* α-cristobalite SiO2(101) surface with a single-silanol density of 4.9 nm⁻², reaction O-SiH3* + H2O + H2O → O-SiH2(OH)* + H2 + H2O (co-reactant's ligand exchange; following O-H* + SiH3(NiPr2) → O-SiH3* + HNiPr2; the grafted Si is bonded to one O of the surface), slab model with a 1.63 nm² lateral cell: RPBE//r²SCAN+rVV10 (remark: not checked against measurements) E_coads of both molecules before reaction, negative = bound -0.65 eV, reaction energy from separated reactants to separated products -0.81 eV, reaction energy for the lowest-energy site found, between separated reactants and separated products -1.04 eV, reaction energy from separated reactants to adsorbed products, before desorption -1.12 eV, combined desorption energy of both gas-phase products 0.31 eV
* Si(100)-(2×1) slab fully H-capped at the dimers, one H per dimer atom, etch step (*Ge)2(*GeH)SiF + HF(g) + H2O(g) → (*Ge)2SiF2 + *GeH2 + H2O(g) (HF breaking the Si-Ge dimer bond, with H2O as the proton's relay; Ge in place of three of the site's Si neighbours), periodic surface cell, 1.18 nm² in area: rev-vdW-DF2//r²SCAN+rVV10 (remark: not checked against measurements) total adsorption energy of both molecules before reaction, negative if bound -0.73 eV, reaction energy from the separated reactants to the separated products -1.28 eV, reaction energy from the separated reactants to the adsorbed products, before desorption -1.47 eV, desorption energy of the volatile product 0.19 eV